First-principles data

binary-encounter-Bethe (BEB) theory on G0W0 levels//ωB97X-D3(BJ) gives gaseous SiF2(NCO) (name: difluoro(isocyanato)silicon) (remark: not checked against measurements) an E(σ$_{max}$) for electron-impact ionization of 98 eV.
binary-encounter-Bethe (BEB) theory on G0W0 levels//ωB97X-D3(BJ) gives gaseous AlMe(tBu) (name: (tert-butyl)(methyl)aluminium) (remark: not checked against measurements) an E(σ$_{max}$) for electron-impact ionization of 66 eV.
binary-encounter-Bethe (BEB) theory on G0W0 levels//ωB97X-D3(BJ) gives gaseous SiCl3(O2CH) (name: trichloro(formato)silane) (remark: not checked against measurements) an E(σ$_{max}$) for electron-impact ionization of 78 eV.
binary-encounter-Bethe (BEB) theory on G0W0 levels//ωB97X-D3(BJ) gives gaseous SiFBr (name: bromofluorosilylene) (remark: not checked against measurements) an E(σ$_{max}$) for electron-impact ionization of 68 eV.
binary-encounter-Bethe (BEB) theory on G0W0 levels//ωB97X-D3(BJ) gives gaseous BeBr2 (name: beryllium dibromide) (remark: not checked against measurements) an E(σ$_{max}$) for electron-impact ionization of 60 eV.
binary-encounter-Bethe (BEB) theory on G0W0 levels//ωB97X-D3(BJ) predicts that gaseous PbO (name: lead monoxide) (remark: not checked against measurements; too low, as an outer core shell is left out) has an E(σ$_{max}$) for electron-impact ionization of 66 eV.
binary-encounter-Bethe (BEB) theory on G0W0 levels//ωB97X-D3(BJ) predicts that gaseous Hacac (name: acetylacetone (enol)) (remark: not checked against measurements) has an E(σ$_{max}$) for electron-impact ionization of 81 eV.
binary-encounter-Bethe (BEB) theory on G0W0 levels//ωB97X-D3(BJ) gives gaseous AsF5 (name: arsenic pentafluoride) (remark: not checked against measurements) an E(σ$_{max}$) for electron-impact ionization of 118 eV.